First-principles data

Q: What does DFT (PBEsol) give for tetragonal MgNi2Nb [P4/mmm, no. 123] (remark: without LO-TO splitting)?
A: The highest-frequency Γ mode without LO–TO splitting is 280 cm⁻¹.

Q: What does hybrid DFT (HSE06) give for tetragonal CdMgLa2 [P4/mmm, no. 123] (remark: without LO-TO splitting)?
A: The highest-frequency Γ mode without LO–TO splitting is 199 cm⁻¹.

Task: estimate the hybrid DFT (HSE06) result for MnFeB2 [Amm2] (remark: without LO-TO splitting).
Answer: highest-frequency Γ mode without LO–TO splitting 776 cm⁻¹

Q: What does PET-OMAD-S (machine-learned potential) give for Lu4Cu4O4SSe3 [P4mm] (remark: doubtful: it relaxed to a cell whose proportions differ from the given one's by over 8%; without LO-TO splitting)?
A: The highest-frequency Γ mode without LO–TO splitting is 552 cm⁻¹.

Task: estimate the PET-OMat-S (machine-learned potential) result for hexagonal Hf2N2Se [P6_3/mmc, no. 194] (-0.75% (0001) biaxial strain) (remark: without LO-TO splitting).
Answer: highest-frequency Γ mode without LO–TO splitting 630 cm⁻¹

Q: What does DFT (r2SCAN) give for orthorhombic Th2NiMgN4 [Pmm2, no. 25] (remark: without LO-TO splitting)?
A: The highest-frequency Γ mode without LO–TO splitting is 601 cm⁻¹.

Q: What does PET-MAD-S 1.6 (machine-learned potential) give for orthorhombic YLaCd [Cmcm, no. 63] (remark: without LO-TO splitting)?
A: The highest-frequency Γ mode without LO–TO splitting is 130 cm⁻¹.

Q: What does DFT (r2SCAN) give for Ba2SrCaTe4 [P2/m] (remark: without LO-TO splitting)?
A: The highest-frequency Γ mode without LO–TO splitting is 164 cm⁻¹.